Crystal, Case, Functional, Remark, Calculated transition-state band gap at Γ [eV], Calculated zone-centre energy gap of the cell at the product geometry [eV]
Ta3N5 (amorphous), "reaction Ta-N + H2 → Ta-H + H-N of one molecule with one Ta-N bond, single representative site, r(Ta–N) = 2.01 Å, 6 N on the attacked Ta, 4 Ta on the leaving N, angles to the bond 87°/94°/152°", PBE0-D3(BJ) on r2SCAN+rVV10 geometries, a learned potential made the glass; the attacked bond doesn't fully break, 2.83, 2.87